Calculations on a short-circuited W(110)/Hf0.5Zr0.5O2(001)/W(110) capacitor with a polar Pca2_1 film (8 cation layers thick, ordered alloy, bcc W strained to match the film, abrupt interfaces, single domain, polarization relative to cubic fluorite, 1/2 extra N per outermost cation at the top interface, P pointing away from that interface) with LDA on r²SCAN+rVV10 geometries (remark: not checked against measurements) yield an electric field across the film thickness (negative when opposing the polarisation) of 1.6 MV/cm. With LDA on r²SCAN+rVV10 geometries, we obtain for a shorted capacitor of tetragonal (P42/nmc) HfO2 (100) between Ru(0001) electrodes (8 cation planes thick, clamped to the polar phase's lattice, pseudocubic indices, fourfold axis in the plane along the polar phase's long axis, hcp Ru strained to fit the film, abrupt single-domain model) (remark: not checked against measurements; the electrode is strained by up to 6.4%; the film's middle turned polar) a magnitude of the normal component of the electric field within the film of 2.2 MV/cm. With RPBE on r²SCAN+rVV10 geometries, we obtain for a ferroelectric o-phase (Pca21) Hf0.5Zr0.5O2 (001) layer between two grounded Ti-terminated TiN (111) contacts (8 cation planes thick, ordered alloy, rock-salt TiN strained to fit the film, abrupt single-domain model, polarization counted from cubic fluorite, with W in place of all the outermost cations and 1 O added for each outermost cation at its top interface, polarized away from the top interface) (remark: not checked against measurements; the film became distorted at an interface) an electric field across the film thickness (negative when opposing the polarisation) of -9.5 MV/cm. With TASK on r²SCAN+rVV10 geometries, we obtain for a shorted capacitor of wurtzite Al0.67Sc0.33N (0001) between Mo(110) electrodes (8 cation planes thick, ordered alloy with zigzag chains of the rarer cation, bcc Mo strained to fit the film, abrupt single-domain model, with Nb in place of the metal of the electrode's first plane at its top interface, polarized toward the top interface) (remark: not checked against measurements) an electric field across the film thickness (negative when opposing the polarisation) of 1.9 MV/cm.